Calculated properties

When TlAg7Ga8O16 in P1 is calculated with r²SCANh, the calculated Eg (with SOC) is 2.02 eV, the crystallographic density Dx is 6.66 g/cm^3 and the energy above the lowest-energy combination of other phases is 70 meV atom⁻¹.
We ran r2SCAN meta-GGA on Al₂Nb₃(100) surface in P4/mbm and found that its WF is 3.93 eV.
When As₃Co₂Mn₃Rh(131) surface in Amm2 is calculated with r2SCAN meta-GGA, the surface energy γ is 1.03 J m⁻².
When Bi₂CsCuS₄ in Cmc2₁ is calculated with HSE06 hybrid DFT, the calculated band-gap energy is 1.27 eV.